First-principles data

## H-terminated Ge(001)-(2×1) except at the reaction site, reaction SiCl4(g) → SiCl3* + Cl* (dissociative adsorption) at the two atoms of one dimer (bare Ge and bare Ge), surface cell area 2.56 nm²
HSE06-D3(BJ)//r2SCAN+rVV10 with a ωB97M-V cluster correction results
remark: r2SCAN+rVV10 missed its lab check on barriers
E$_a$ (relative to the adsorbed state): 0.61 eV
apparent barrier referenced to separated reactants: 0.02 eV
energy barrier of the reverse step: 1.96 eV
energetic span of the reaction path (largest rise from any state to a later one): 0.61 eV

## non-crystalline Si$_3$N$_4$ with 4.3 surface NH$_2$ and 4.3 surface NH per square nanometer, reaction C4H7O2* + H* → C3H8 + CO2* at a full inhibitor layer of butanoic acid (bound by nPrCOOH + NH2* → C4H7O2* + NH3; 4.3 per nm²), 1.16 nm² surface unit cell
ωB97M-V//r2SCAN+rVV10 results
remark: r2SCAN+rVV10 missed its lab check on layers' densities and losses; its edge-sharing tetrahedra may be unusually reactive; one patch of a glass that a learned potential made; the slab has a lower form
activation energy barrier: 4.01 eV
reaction energy excluding product desorption: 0.40 eV
ΔE$_{rxn}$ (separated products): 0.76 eV
by-product desorption energy: 0.35 eV

## α-cristobalite SiO2(101) with 4.9 single silanols per nm², etch step (*O)3Si(NH2) + HF(g) + H2O(g) → (*O)3SiF + H2O(g) + NH3(g) (HF replacing NH2, with H2O as the proton's relay), 1.63 nm² cell
r2SCAN+rVV10 results
remark: this method missed its lab check on barriers
forward barrier from the adsorbed state: 0.46 eV
ΔE‡ measured from the separated reactants: -0.90 eV
reverse barrier from the adsorbed products: 1.02 eV
overall activation barrier including desorption (largest uphill energy difference from any state to a later one): 1.30 eV

## silicon (100)-(2×1) with a single hydrogen on each dimer atom, etch step (*Si)2(*SiH)SiF + HCl(g) → (*Si)2SiClF + *SiH2 (HCl breaking the Si-Si dimer bond), surface unit cell of 1.18 nm²
ωB97M-V//r2SCAN+rVV10 with a CCSD(T) cluster correction results
remark: r2SCAN+rVV10 missed its lab check on barriers
activation energy E$_a$, referenced to the adsorbed state: 1.63 eV
energy of the TS referenced to the separated reactants: 1.40 eV
E$_b$,rev: 2.53 eV
effective barrier, defined as the largest rise from any state to a later state: 1.63 eV

## bare rutile TiO2(110), etch step Br2(g) → Br (on 1 O) + Br (on 1 Ti) (Br2 breaking its Br-Br bond), 1.15 nm² cell
RPBE//r2SCAN+rVV10 results
remark: not checked against measurements; sensitive to the slab's thickness
activation energy E$_a$, referenced to the adsorbed state: 0.88 eV
energy of the TS referenced to the separated reactants: 1.14 eV
E$_b$,rev: 0.51 eV
effective barrier, defined as the largest rise from any state to a later state: 1.14 eV

## MgSiO$_3$ in the amorphous state, reaction Si-O + NH3 → Si-NH2 + H-O of one molecule with one Si-O bond, for one 1.65 Å Si–O bond chosen for a low-energy transition state, attacked Si bonded to 4 O, leaving O bonded to 1 Si and 2 Mg at 93° and 113° to that bond
PBE0-D3(BJ) on r2SCAN+rVV10 geometries results
remark: barely checked against measurements; a learned potential made the glass; other bonds change too; probably about 0.2 eV too low, to judge by coupled cluster on molecules; the search is unsure in glasses with a metal; the highest of 2 saddles; includes the molecule's move from another atom, where it may react more easily
E$_a$ (from the molecule's lowest state next to the bond): 1.96 eV

## Cu2O(100) with 5.6 bridging OH per nm² (a model of copper's native oxide), reaction C2H3O2* + H2O → AcOH + OH* at a full inhibitor layer of acetic acid (bound by AcOH + OH* → C2H3O2* + H2O; 5.6 per nm²), 1.43 nm² cell
HSE06-D3(BJ)//r2SCAN+rVV10 results
remark: r2SCAN+rVV10 missed its lab check on layers' densities and losses; the reference surface relaxed to a lower form; the top comes before the co-reactant splits
activation energy E$_a$ referenced to the adsorbed state: 0.72 eV
transition-state energy referenced to the reactants at infinite separation: 0.44 eV

## Si$_{0.5}$Ge$_{0.5}$(100)-(2×1) slab with every dimer atom bonded to a single H, etch step (*Ge)(*GeH)(*Si)SiH + H2O(g) → (*Ge)(*GeH)(*Si)Si(OH) + H2(g) (H2O replacing H), starting geometry around one Si atom: bonds of 1.49 Å (Si-H), 2.36 Å (Si-Si), 2.40 and 2.45 Å (Si-Ge), in a cell of 1.22 nm²
ωB97M-V//r2SCAN+rVV10 with a CCSD(T) cluster correction results
remark: r2SCAN+rVV10 missed its lab check on barriers; one random arrangement of the alloy
activation energy E$_a$, referenced to the adsorbed state: 1.88 eV
energy of the TS referenced to the separated reactants: 1.63 eV
reverse barrier from the adsorbed products: 2.26 eV
maximum energy climb along the path through desorption, from any state to a later one: 1.88 eV

## amorphous HfO$_2$ surface bearing 6.7 OH groups per nm², reaction benzaldehyde → benzaldehyde* (bound by its C and its O), 1.19 nm² surface unit cell
ωB97M-V//r2SCAN+rVV10 results
remark: r2SCAN+rVV10 missed its lab check on barriers; one patch of a glass that a learned potential made
activation energy E$_a$ referenced to the adsorbed state: 0.66 eV
transition-state energy referenced to the reactants at infinite separation: -0.82 eV

## clean TiN(100), reaction APTES → C9H22NO3Si* + H* (by N-H scission, with the H going to the surface's N; APTES = (3-aminopropyl)triethoxysilane), 1.16 nm² surface unit cell
rev-vdW-DF2//r2SCAN+rVV10 results
remark: r2SCAN+rVV10 missed its lab check on barriers; crowded by its periodic images
activation energy E$_a$ referenced to the adsorbed state: 1.42 eV
transition-state energy referenced to the reactants at infinite separation: -1.10 eV

## bare Mo(110), reaction MoO2Cl2 → MoO2Cl* + Cl* at a full inhibitor layer of HCOOH (bound by HCOOH → CHO2* + ½ H2; 7.2 per nm²), 1.54 nm² cell
rev-vdW-DF2//r2SCAN+rVV10 results
remark: not checked against measurements; the adsorbed precursor is ionized, so this holds only at about one per cell; the top may be a constrained point on the way into the layer
activation energy E$_a$ referenced to the adsorbed state: 1.55 eV

## amorphous Al$_2$O$_3$ surface bearing 7.2 OH groups per nm², reaction C4H4N* + H* → pyrrole at a full inhibitor layer of pyrrole (bound by pyrrole + OH* → C4H4N* + H2O; 2.7 per nm²), 1.11 nm² surface unit cell
ωB97M-V//r2SCAN+rVV10 results
remark: r2SCAN+rVV10 missed its lab check on layers' densities and losses; one patch of a glass that a learned potential made; the slab has a lower form
activation energy barrier: 0.71 eV
reaction energy excluding product desorption: -0.10 eV
ΔE$_{rxn}$ (separated products): 0.55 eV
by-product desorption energy: 0.64 eV

## HfF$_4$ (100) surface, ligand transfer F* + HCl → Cl* + HF, which hands Cl to a top Hf atom (originally bonded to 6 F), surface unit cell of 1.52 nm²
r2SCAN+rVV10 results
remark: this method missed its lab check on barriers
activation energy E$_a$, referenced to the adsorbed state: 0.59 eV
energy of the TS referenced to the separated reactants: -0.13 eV
reverse barrier from the adsorbed products: 0.19 eV
maximum energy climb along the path through desorption, from any state to a later one: 0.96 eV

## hydroxylated monoclinic ZrO2(001), with 7.5 bridging OH per nm², reaction O-H* + O-HfCl3* → (O)2HfCl2* + HCl (later ligand exchange; following O-H* + HfCl4 → O-HfCl3* + HCl; the grafted Hf is bonded to two O and one OH of the surface), 1.07 nm² cell
RPBE//r2SCAN+rVV10 results
remark: r2SCAN+rVV10 missed its lab check on barriers; a lower path may exist; the saddle may be that of another motion
reaction barrier: 1.61 eV
reverse barrier from the adsorbed products: 0.10 eV
overall barrier height, largest energy difference between any state and a later, higher one, counting desorption: 1.61 eV

## W(110) (clean surface), reaction HCOOH → O2CH* + H* (by O-H scission), 1.13 nm² surface unit cell
RPBE//r2SCAN+rVV10 results
remark: r2SCAN+rVV10 missed its lab check on barriers
activation energy E$_a$ referenced to the adsorbed state: 0.67 eV
transition-state energy referenced to the reactants at infinite separation: -0.08 eV

## Co(0001) bearing 1.2 terrace Cl per nm², etch step *CoCl + *Cl → CoCl2(g) (the Co is an adatom, and takes Cl from the terrace), surface unit cell of 0.84 nm²
RPBE//r2SCAN+rVV10 results
remark: not checked against measurements; a higher saddle may lie on the way
activation energy E$_a$: 0.55 eV
reverse barrier from the adsorbed products: 0.32 eV

## amorphous Si$_{36}$N$_{22}$C$_{28}$H$_{54}$ (SiCN:H, [H] = 39 at.%), reaction Si-CH3 + HBr → Si-Br + CH4 of one molecule with one Si-CH3 bond, for the bond that gave the lowest TS in the search
r2SCAN on r2SCAN+rVV10 geometries results
remark: barely checked against measurements; the glass is a bond-switching model; probably about 0.2 eV too low, to judge by coupled cluster on molecules; a higher saddle may lie on the way
E$_a$ (from the molecule's lowest state next to the bond): 0.69 eV

## AlN(10-10), with one NH2 on each top Al and one H on each top N, reaction N-H* + SiH(NMe2)3 → N-SiH(NMe2)2* + HNMe2 (first ligand exchange), 0.93 nm² cell
rev-vdW-DF2//r2SCAN+rVV10 results
remark: r2SCAN+rVV10 missed its lab check on barriers; other bonds change too
E$_a$ (relative to the adsorbed state): 1.32 eV
apparent barrier referenced to separated reactants: 0.73 eV
reverse barrier from the adsorbed products: 1.35 eV
overall barrier height, largest energy difference between any state and a later, higher one, counting desorption: 1.32 eV

## organosilicate glass (SiCOH) with CH3/Si = 1 (Si$_{22}$C$_{22}$O$_{33}$H$_{66}$ model), reaction Si-O + H2O → Si-OH + H-O of one molecule with one Si-O bond, for the bond that gave the lowest TS in the search
r2SCAN on r2SCAN+rVV10 geometries results
remark: barely checked against measurements; the glass is a bond-switching model; probably about 0.2 eV too low, to judge by coupled cluster on molecules
E$_a$ (from the molecule's lowest state next to the bond): 1.29 eV

## H-covered 4H-SiC(000-1) with bilayer steps, reaction CH3(g) + H* → CH4(g) (abstraction by a radical) at a surface Si atom at a step's edge, 2.62 nm² cell
ωB97M-V//r2SCAN+rVV10 results
remark: r2SCAN+rVV10 missed its lab check on barriers
E$_a$ (relative to the adsorbed state): 0.34 eV
apparent barrier referenced to separated reactants: 0.19 eV
reverse barrier from the adsorbed products: 1.07 eV
overall barrier height, largest energy difference between any state and a later, higher one, counting desorption: 0.34 eV

## a-WO$_3$ surface (4.1 OH nm⁻²) representing the native oxide of tungsten, reaction Ru(C6H6)(chd) → C12H13Ru* + H* (by C-H scission; Ru(C6H6)(chd) = (benzene)(1,3-cyclohexadiene)ruthenium), 1.46 nm² surface unit cell
r2SCAN+rVV10 results
remark: this method missed its lab check on barriers; a lower path may exist; one patch of a glass that a learned potential made
activation energy E$_a$ referenced to the adsorbed state: 1.51 eV
transition-state energy referenced to the reactants at infinite separation: 0.52 eV

## clean InP (110) facet, reaction N (adatom) + P (top layer) → N (top layer) + P (adatom) (an adatom's exchange into the top layer), surface cell area 1.47 nm²
r2SCAN+rVV10 results
remark: not checked against measurements; its electronic state is in doubt
forward barrier from an intermediate state: 2.11 eV
reverse barrier from an intermediate: 1.94 eV

## clean Rh(111) slab, etch step HF(g) → F (on 3 Rh) + H (on 3 Rh) (HF breaking its H-F bond), surface unit cell of 0.99 nm²
RPBE//r2SCAN+rVV10 results
remark: not checked against measurements; its electronic state is in doubt; r2SCAN+rVV10's magnetism here may be an artefact
activation energy E$_a$, referenced to the adsorbed state: 0.70 eV
energy of the TS referenced to the separated reactants: 0.78 eV
E$_b$,rev: 0.60 eV
effective barrier, defined as the largest rise from any state to a later state: 0.78 eV

## Pt(111) (clean surface), reaction BuSH → SBu* + H* (by S-H scission; BuSH = butanethiol), 1.07 nm² surface unit cell
optB88-vdW//r2SCAN+rVV10 results
remark: r2SCAN+rVV10 missed its lab check on barriers; its electronic state is in doubt
activation energy E$_a$ referenced to the adsorbed state: 0.20 eV
transition-state energy referenced to the reactants at infinite separation: -1.53 eV

## clean α-MoO$_3$(010), ligand transfer O* + SiF4 → O-SiF3* + F*, which hands F to a top Mo atom (originally bonded to 6 O), surface unit cell of 1.29 nm²
rev-vdW-DF2//r2SCAN+rVV10 results
remark: not checked against measurements; a lower path may exist; the slab may be too thin
activation energy E$_a$, referenced to the adsorbed state: 1.28 eV
energy of the TS referenced to the separated reactants: 1.10 eV
E$_b$,rev: 0.42 eV
effective barrier, defined as the largest rise from any state to a later state: 1.28 eV

## clean Ge(001)-2x1, reaction AsH3(g) → AsH2* + H* (dissociative adsorption; AsH2 goes to the Ge atom and H to the Sn atom) at the two atoms of one dimer (bare Ge and bare Sn), surface cell area 2.56 nm²
r2SCAN+rVV10 results
remark: this method missed its lab check on barriers
E$_a$ (relative to the adsorbed state): 0.90 eV
apparent barrier referenced to separated reactants: 0.03 eV
energy barrier of the reverse step: 1.42 eV

## bare wurtzite ZnO(10-10), ligand transfer O* + SF4 → O-SF3* + F*, which hands F to a top Zn atom (originally bonded to 3 O), 1.34 nm² cell
ωB97M-V//r2SCAN+rVV10 results
remark: not checked against measurements
activation energy E$_a$, referenced to the adsorbed state: -0.05 eV
energy of the TS referenced to the separated reactants: -1.35 eV
E$_b$,rev: 0.12 eV
effective barrier, defined as the largest rise from any state to a later state: 0.00 eV

## a-InGaZnO$_4$ surface, OH coverage 6.9 nm⁻², etch step *In + *OH + HF(g) + HF(g) → *In-F + HF(g) + H2O(g) (HF turning OH into H2O, with a second HF as the proton's relay, with its F going to In), surface unit cell of 1.16 nm²
HSE06-D3(BJ)//r2SCAN+rVV10 results
remark: not checked against measurements; a higher saddle may lie on the way; one patch of a glass that a learned potential made; the saddle covers only a later part of the step; the surface is metastable, as it has a lower form
activation barrier relative to the initial state: 0.12 eV
energy of the TS referenced to the separated reactants: -1.69 eV
maximum energy climb along the path through desorption, from any state to a later one: 1.37 eV

## amorphous Ta$_2$O$_5$ surface bearing 4.7 OH groups per nm², reaction EtOH → OEt* + H* (by O-H scission; EtOH = ethanol), 1.27 nm² surface unit cell
ωB97M-V//r2SCAN+rVV10 results
remark: r2SCAN+rVV10 missed its lab check on barriers; a lower path may exist; one patch of a glass that a learned potential made; the slab has a lower form
activation energy E$_a$ referenced to the adsorbed state: 0.88 eV
transition-state energy referenced to the reactants at infinite separation: -0.37 eV

## Y$_2$Si$_2$O$_7$ in the amorphous state, reaction Si-O + H2O → Si-OH + H-O of one molecule with one Si-O bond, for cleavage of one typical Si–O bond of length 1.66 Å, Si center bound to 4 O, departing O bound to 1 Si and 2 Y, angles at O of 99° and 126° to the bond
r2SCAN on r2SCAN+rVV10 geometries results
remark: barely checked against measurements; a learned potential made the glass; other bonds change too; probably about 0.2 eV too low, to judge by coupled cluster on molecules; the search is unsure in glasses with a metal; includes the molecule's move from another atom, where it may react more easily; a higher saddle may lie on the way
E$_a$ (from the molecule's lowest state next to the bond): 0.65 eV